[DFT (PBE)] hafnium iron tin germanide HfFe5Sn2Ge2 (Cm, No. 8), +3% biaxial (100) strain at constant perpendicular cell length: density of states N(E) averaged over approximately EF ± 0.2 eV = 0.789 states/eV per atom, spin polarization P close to the Fermi level = -30.14 %, maximum spin magnetic moment on a single atom = 2.533 μ_B, strain energy = 22.25 meV per atom, average in-plane stress (σxx + σyy)/2 (tensile > 0) = 6.421 GPa
[DFT (PBEsol)] Hg2PCl (R3m, No. 160): density of states N(E) averaged over approximately EF ± 0.2 eV = 0.155 states/eV per atom, ⟨vF⟩ = 3.845 10⁵ m/s
[DFT-LDA] MoPN3 (Amm2, No. 38) (remark: doubtful): density of states N(E) averaged over approximately EF ± 0.2 eV = 0.185 states/eV per atom
[DFT (PBEsol)] In3AlN3As (P3m1): density of states N(E) averaged over approximately EF ± 0.2 eV = 0.167 states/eV per atom
[DFT (PBE)] nickel aluminum antimonide Ni2AlSb (Pmn2_1, No. 31): density of states N(E) averaged over approximately EF ± 0.2 eV = 0.366 states/eV per atom
[DFT (PBEsol)] rocksalt YAs: density of states N(E) averaged over approximately EF ± 0.2 eV = 0.118 states/eV per atom, Hill shear modulus = 54.01 GPa, Young's modulus E in the Hill approximation = 133.1 GPa, elastic constant C11 = 200.4 GPa, elastic constant C12 = 24.05 GPa, elastic constant C44 = 38.47 GPa
[DFT (PBEsol)] FeCoB2 (Pmn21), -3% uniaxial strain along [010]: density of states N(E) averaged over approximately EF ± 0.2 eV = 0.686 states/eV per atom, spin polarization P close to the Fermi level = -77.26 %, maximum spin magnetic moment on a single atom = 1.034 μ_B, tension-positive uniaxial stress = -8.048 GPa
[DFT (PBEsol)] B2 CoAl (Pm-3m, No. 221): density of states N(E) averaged over approximately EF ± 0.2 eV = 0.443 states/eV per atom, ⟨vF⟩ = 3.135 10⁵ m/s
[rev-vdW-DF2] SnVSeTe3 (P3m1, No. 156): density of states N(E) averaged over approximately EF ± 0.2 eV = 0.503 states/eV per atom, spin polarization P close to the Fermi level = -7.68 %, maximum spin magnetic moment on a single atom = 0.993 μ_B
[DFT (PBEsol)] AuCu3-type YSn3 (remark: doubtful): density of states N(E) averaged over approximately EF ± 0.2 eV = 0.485 states/eV per atom
[DFT (PBE)] IrCoAl4 (Cmmm), -1.5% uniaxial strain along [100]: density of states N(E) averaged over approximately EF ± 0.2 eV = 0.426 states/eV per atom
[DFT (PBE)] intermetallic CaCu5 (P6/mmm, No. 191): density of states N(E) averaged over approximately EF ± 0.2 eV = 0.427 states/eV per atom, Hill shear modulus = 40.93 GPa, Young's modulus E in the Hill approximation = 106.8 GPa, elastic constant C11 = 132.7 GPa, elastic constant C12 = 62.88 GPa, elastic constant C13 = 66.09 GPa
[DFT (PBEsol)] intermetallic IrCuAl2 (P3m1, No. 156), keeping the NiCuAl2 lattice: density of states N(E) averaged over approximately EF ± 0.2 eV = 0.373 states/eV per atom, ⟨vF⟩ = 6.773 10⁵ m/s, unscreened plasma energy averaged over polarisation directions = 6.813 eV, ħω_p,ab = 6.918 eV, c-axis Drude plasma frequency = 6.599 eV, orientationally averaged ρλ figure of merit = 8.807 10⁻¹⁶ Ω m²
[DFT (PBEsol)] Co2Ni3Al5 (Cmmm): density of states N(E) averaged over approximately EF ± 0.2 eV = 0.466 states/eV per atom
[DFT (PBE)] WZrS2Te2 (P-6m2), +1% biaxial strain in the (0001) plane: density of states N(E) averaged over approximately EF ± 0.2 eV = 0.493 states/eV per atom
[DFT-LDA] CSi3 (Pmn2_1, No. 31) (remark: doubtful): density of states N(E) averaged over approximately EF ± 0.2 eV = 0.123 states/eV per atom
[PBE+D3(BJ)] B2 MgLa (Pm-3m), -3% biaxial strain in the (001) plane: density of states N(E) averaged over approximately EF ± 0.2 eV = 0.993 states/eV per atom, ⟨vF⟩ = 3.883 10⁵ m/s, strain energy = 7.803 meV per atom, average in-plane stress (σxx + σyy)/2 (tensile > 0) = -1.332 GPa
[WC] intermetallic ZrTi5 (P-6m2, No. 187): density of states N(E) averaged over approximately EF ± 0.2 eV = 1.011 states/eV per atom
[MS2] TiNbN2 (P-6m2): density of states N(E) averaged over approximately EF ± 0.2 eV = 0.606 states/eV per atom, ⟨vF⟩ = 2.453 10⁵ m/s
[DFT (PBE)] WGeSi (Cmcm, No. 63), uniaxially strained by -0.8% along [100]: density of states N(E) averaged over approximately EF ± 0.2 eV = 0.147 states/eV per atom
[DFT (PBEsol)] ordered HgS0.5Se0.5 (P4/nmm, No. 129): density of states N(E) averaged over approximately EF ± 0.2 eV = 0.510 states/eV per atom
[DFT (PBEsol)] TaVC2 (P4/mmm): density of states N(E) averaged over approximately EF ± 0.2 eV = 0.493 states/eV per atom, ⟨vF⟩ = 5.286 10⁵ m/s, Hill shear modulus = 226.1 GPa, Young's modulus E in the Hill approximation = 551.6 GPa, elastic constant C11 = 622.9 GPa, elastic constant C12 = 244.1 GPa
[PBE+D3(BJ)] BVCSi (R3m, No. 160): density of states N(E) averaged over approximately EF ± 0.2 eV = 0.428 states/eV per atom, ⟨vF⟩ = 3.462 10⁵ m/s
[SCAN] ordered Si0.5Sn0.5 (R3m, No. 160), biaxially strained by -1.5% in the (0001) plane: density of states N(E) averaged over approximately EF ± 0.2 eV = 0.130 states/eV per atom